Simulation summary

Within GAM, AgBC4N4 [P-43m] (+1.6% biaxial strain in the (001) plane, other dimensions held) is found to have a median energy of optical excitations of 7.780 eV, an E(ε) − E(0) of 1.060 meV atom⁻¹ and a half-trace of the in-plane stress tensor (compression negative) of 0.844 GPa.

tetragonal aluminum tin selenide (Al₂SnSe) [I4̄2d, tetragonal] was studied in HSE, where its V/N equals 27 A^3/atom.

monoclinic WSeTe [C2/m, monoclinic] (C2/m chemical order, 55% hetero-pairs) was studied in r²SCAN+D3(BJ), where its V/N equals 23 A^3/atom.

Within HSE06+D3(BJ), hexagonal niobium telluride (NbTe₂) [P6₃/mmc, hexagonal] (-1% biaxial strain parallel to (0001)) is found to have an average DOS within approximately ±0.4 eV of the Fermi level of 0.532 states/eV per atom.